{"compound": "Rb₂CaNiF₆", "space_group": "Fm3̄m, cubic", "system": "neutral F vacancy, supercell size: 30 atoms", "method": "PBE0", "theoretical largest Eg near the Fermi energy [eV]": 3.027, "theoretical gap between the highest occupied and lowest unoccupied levels [eV]": 3.027, "net spin magnetic moment per cell [μB]": 5, "maximum site-projected spin moment [μB]": 1.803}
{"compound": "Ti₃Ag₃S₈", "space_group": "R3̄m, rhombohedral", "system": "neutral Ti on the Ag site (4-fold site), 28-atom host supercell, chemical potentials taken from the elemental phases", "method": "r2SCAN+D3(BJ)-ATM", "formation energy E_f [eV]": -2.72}
{"compound": "Ti₂Ta₂AlC₃", "space_group": "P3m1, trigonal", "method": "r2SCAN+SOC", "electronic density of states near the Fermi level (within about 0.4 eV) [states/eV per atom]": 0.272}
{"compound": "LaZnSi", "space_group": "I4̄m2, tetragonal", "system": "(1 0 0) slab, 8.5 Å thick film", "method": "r2SCAN+SOC", "work function φ [eV]": 3.32}
{"compound": "MoMnGaN", "space_group": "P-3m1", "system": "neutral Mo-on-Mn antisite, 32-atom cell", "method": "DFT-PBEsol", "average outward relaxation of the first-neighbor shell around the defect [Å]": 0.098, "maximum host-atom displacement Δr_max [Å]": 0.105}
{"compound": "Ti₆TaCo₅", "space_group": "Immm, orthorhombic", "system": "(0 0 1) slab, 12.6 Å thick film", "method": "DFT (r2SCAN)", "remark": "doubtful", "surface energy σ [J m⁻²]": 2.26}
{"compound": "VN", "space_group": "I4₁md, tetragonal", "system": "(1 1 0) slab, 5.6 Å thick film", "method": "DFT (r2SCAN)", "EA [eV]": 3.04}
{"compound": "Mg4Ag3Ge", "space_group": "R-3m", "system": "neutral Mg vacancy (14-fold site), 32-atom cell", "method": "DFT (r2SCAN)", "electronic density of states near the Fermi level (within about 0.4 eV) [states/eV per atom]": 0.265}